Computed values

La4SbN2 (#63) was studied in mTASK (remark: doubtful: a missing or small moment may come from starting with too little spin, or none), where its near-Fermi-level density of states (DOS, window half-width ≈ 0.4 eV) equals 0.456 states/eV per atom. Within PET-OMAD-S+D3(BJ) (machine-learned potential), an In_{i}^{0} center in indium aluminum phosphide InAl6P7 (#119) (28-atom host supercell, chemical potentials taken from the elemental phases) is found to have a formation energy E_f of 3.2 eV. Within HSE06 hybrid DFT, the (010) surface of Au5Cu (Amm2) (4.3 Å film) (remark: doubtful) is found to have a near-Fermi-level density of states (DOS, window half-width ≈ 0.2 eV) of 0.209 states/eV per atom. Within rev-vdW-DF2, a V_{Si}^{0} center (site 1 of 5) in ordered Sn0.0625Si0.4375Ge0.5 (#25) (periodic cell with 32 atoms) (remark: doubtful) is found to have a total spin magnetic moment of the cell of 0.220 Bohr magnetons and a maximum spin magnetic moment on a single atom of 0.039 Bohr magnetons. Within HSE06 hybrid DFT, intermetallic TiIrCoAl (#99) is found to have a theoretical band-gap energy of 0.0 eV. The (110) surface of Ta2WMn (Fm-3m) (4.4 Å film) was studied in PET-OMat-S (machine-learned potential), where its γ_surf equals 2.6 J/m2. Sb substituting for Ge (8-fold site) in Ca5Ge3 (I4/mcm) (1 in 12) was studied in r2SCAN meta-GGA, where its unit-cell parameter a equals 7.715 Å, its c equals 14.82 Å, its average distance from the dopant site to its 8 nearest neighbors equals 3.373 Å and its ΔV_atom/V_atom equals 0.719 %. Cd substituting for Au (11-fold site) in Au4Ag7 (P-6m2) (1 in 16) was studied in GGA-PBEsol, where its substitution energy E_sub equals -0.1 eV. the gallium carbide Ga13C2 (#166) was studied in r2SCAN meta-GGA, where its unit-cell parameter a equals 7.552 Å, its c equals 17.70 Å, its density ρ equals 5.303 g/cm^3, its average nearest-neighbor distance equals 2.129 Å and its C–neighbour distance averaged over the 4 closest atoms equals 1.963 Å. Within r2SCAN meta-GGA, intermetallic MnFe2Ga (#71) is found to have a magnetic moment per atom of 2.1 μB/atom. ordered Sn0.25Ge0.75Se0.75Te0.125S0.125 (#44) was studied in GGA-PBEsol (remark: doubtful), where its harmonic average of the effective mass of holes over crystal directions equals 0.294 m0. The (010) surface plane of tantalum molybdenum nitride TaMoN (#8) (5.9-Å-thick slab) was studied in r2SCAN meta-GGA, where its average nearest-neighbor distance equals 1.999 Å. Within GGA-PBEsol, the (110) surface plane of ordered MgSe0.5Te0.5 (#123) (8.6-Å-thick slab) is found to have a VBM depth below vacuum of 5.2 eV. Within r2SCAN meta-GGA, CuGaSiO4 (I212121) is found to have a unit-cell parameter a of 6.724 Å, a lattice parameter b of 6.768 Å and a c of 6.917 Å. The (010) surface of BaMo2F8 (Immm) (4.2 Å film) was studied in HSEsol (remark: not the ground state), where its EA equals 2.9 eV. Within WC, an As_{S} center (site 1 of 2) in Cu2CdGeS3Te (#8) (substitution level 1/12) is found to have a theoretical highest occupied to lowest unoccupied eigenvalue gap of 0.000 eV.